Computed values

With DFT-r2SCAN, we obtain for the pair of off-center substitutional Cl atoms on Ru sites in Ru [P63/mmc] (96-atom supercell, Cl–Cl distance 4.21 Å, site separation 4.27 Å, no common host neighbours, both Cl coordinated by 3 Ru) an off-centre shift Δr of Cl (min. of 2 unique values) of 0.57 Å and an off-center displacement of Cl (higher of 2 different values) of 0.63 Å.